N on Si's site near the interface of pseudomorphic Si0.75Ge0.25 on Si(001), Si0.75Ge0.25 side of interface 1, depth 3.1 Å, 4 Si first neighbours by TASK (remark: one site in one model; shallow levels aren't counted) => charge state with minimum formation energy at the Si0.75Ge0.25 VBM 0.00 e, q(EF = E_CBM), Si0.75Ge0.25 -1 e
interstitial H near the interface of SiO2 on relaxed Si0.75Ge0.25(001), Si0.75Ge0.25, 0.2 Å from interface 1, bonding to Si: 2 at charge +1, 1 at charge -1 by HSE06 hybrid DFT (remark: one site in one model; shallow levels aren't counted; its depth differs with its charge) => charge state with minimum formation energy at the Si0.75Ge0.25 VBM 1 e, q(EF = E_CBM), Si0.75Ge0.25 -1 e